{"formula": "BaMnO2", "sg": "C2/c", "xc": "HSE06", "theoretical band gap [eV]": 1.5}
{"formula": "La5Ir3", "sg": "R-3m", "xc": "r²SCAN", "density [g/cm³]": 8.57, "cohesive energy [eV/atom]": 5.83, "states at Fermi level [per eV per atom]": 0.612}
{"formula": "Rb3MnGa2O6(OH)4", "sg": "P2", "xc": "r²SCAN", "density [g/cm³]": 3.31, "energy above competing phases [meV/atom]": 57, "cohesive energy [eV/atom]": 4.03}
{"formula": "InNbS2", "sg": "P-6m2", "case": "(0001) surface", "xc": "r²SCAN", "work function [eV]": 3.7}